Q: What does OFR2 give for Sc14Hf14Ir20Pd (R3)?
A: The electronic density of states near the Fermi level (within about 0.4 eV) is 0.370 states/eV per atom.

Task: estimate the GAM result for YRh3P (I4mm) (remark: doubtful: the average over energy may be far from the value at the Fermi level itself, and can even change the other way).
Answer: electronic density of states near the Fermi level (within about 0.4 eV) 0.643 states/eV per atom

Q: What does HSE06 give for Rb3Na6SbAs2O12 (I222, no. 23)?
A: The theoretical bandgap energy is 4.8 eV.

Task: estimate the HSE06 result for a neutral Zr vacancy (next to 2 C and 1 O) in Zr4CO (Pnc2, no. 30) (supercell size: 24 atoms).
Answer: electronic density of states near the Fermi level (within about 0.4 eV) 0.490 states/eV per atom

Task: estimate the WC result for Sn on the Sb site (next to 1 Au, 2 Pt and 1 Sb) in Pt3AuSb8 (R-3, no. 148) (on 1 of 16 sublattice sites) (remark: doubtful: it includes the strain energy of another functional's geometry).
Answer: substitution energy -0.1 eV

Task: estimate the PET-OMat-S (machine-learned potential) result for a Ti2AlC(11-20) slab (R3m, no. 160) (4.5-Å-thick slab).
Answer: surface energy per unit area 2.3 J m⁻²

Task: estimate the HSE06 result for Ba5Se2S2Te (Immm, no. 71).
Answer: ΔE_mix vs. Immm Ba5Se4Te and Immm Ba5S4Te 9.319 meV/atom

Q: What does HSE06 give for MgPt4Ni4 (I4/mmm, no. 139)?
A: The electronic density of states near the Fermi level (within about 0.4 eV) is 0.347 states/eV per atom, the degree of spin polarisation around EF is -35.45 % and the largest on-site spin moment is 1.120 μB.

Task: estimate the r2SCAN+SOC result for In on the Al site (site 1 of 3) in Cu4ZnAl3 (Pmma, no. 51) (on 1 of 12 sublattice sites) (remark: doubtful).
Answer: substitution energy 1.0 eV

Task: estimate the HSE06 result for a neutral Co-on-Al antisite defect (11-fold site) in TiCoAl5 (P4/mmm, no. 123) (28-atom supercell, referenced to the pure elements) (remark: doubtful: it includes the strain energy of another functional's geometry).
Answer: formation energy E_f 1.2 eV

Task: estimate the HSE06 result for an ordered Fe2Ga0.5Al2.5(110) slab (P4/mmm, no. 123) (6.2-Å-thick slab).
Answer: electronic density of states near the Fermi level (within about 0.2 eV) 0.232 states/eV per atom, degree of spin polarisation around EF 8.03 % and largest on-site spin moment 2.787 μB

Q: What does MS0 give for Ag9Cu (P4/mmm) (remark: doubtful: it includes the strain energy of another functional's geometry)?
A: The E_f is 0.0 eV atom⁻¹.

Task: estimate the HSE06 result for Pb substituting for Sc (site 1 of 2) in YSc4AlN6 (Pmmm) (1 in 8).
Answer: theoretical widest band gap in the vicinity of the Fermi level 0.429 eV and theoretical energy gap between occupied and unoccupied states 0.000 eV

Task: estimate the r2SCAN result for Nb on the Hf site in HfPdSi (Pnma, no. 62) (on 1 of 8 sublattice sites).
Answer: lattice constant a 6.536 Å, b 3.868 Å, length of lattice vector c 7.543 Å, mean distance between the dopant and its 15 nearest neighbours 3.015 Å and per-atom volume change ΔV/V0 -0.802 %

Q: What does r2SCAN give for Sb on the Se site in wurtzite ZnSe (P63mc, no. 186) (on 1 of 18 sublattice sites)?
A: The theoretical widest band gap in the vicinity of the Fermi level is 1.321 eV and the theoretical energy gap between occupied and unoccupied states is 0.000 eV.
In the lab, undoped ZnSe (wurtzite, P63mc) shows a band gap of 2.8 eV (300 K, direct).

Task: estimate the PBEsol result for an IrRhCoNi(11-20) slab (R3m, no. 160) (7.9-Å-thick slab).
Answer: WF 4.7 eV